Simulation summary

DFT (r2SCAN) run on Y3CoSi3I (space group No. 160) finished: maximum atomic magnetic moment μ_max = 1.01 μ_B, μ_0M_s = 0.00 T, absolute DOS spin polarization at EF = 0.00 %, energy gain of the FM state over the most stable alternative spin configuration = -20 meV per magnetic atom
r²SCAN+rVV10 run on InAl2SbAs2 (space group No. 36) finished: shear modulus = 34 GPa, elastic modulus = 87 GPa
r²SCAN+rVV10 run on LiInO2 (space group No. 166) finished: cell volume per atom = 10.8 Å3/atom
DFT (r2SCAN) run on TiSiAs (space group No. 129) finished: bulk modulus B0 = 134 GPa
DFT (r2SCAN) run on BeCN2 (space group No. 98) finished: cell volume per atom = 14.2 Å3/atom
DFT (r2SCAN) run on Li2S (space group P42/mnm), (001) surface finished: surface formation energy = 0.46 J m-2
DFT (PBEsol) run on TaCoSi (space group No. 62) finished: net magnetic moment μ = 0.00 Bohr magnetons per atom
r²SCAN+rVV10 run on RbY3Te8 (space group No. 14) finished: average surface energy γ_avg of the Wulff particle = 0.41 J m-2, proportion of the equilibrium particle surface occupied by the dominant facet type = 42 %, flatness of the Wulff polyhedron = 1.82, elongation ratio of the Wulff shape = 1, sphericity of the equilibrium crystal shape = 0.87, E_f of a 5 nm nanoparticle = -1.157 eV atom⁻¹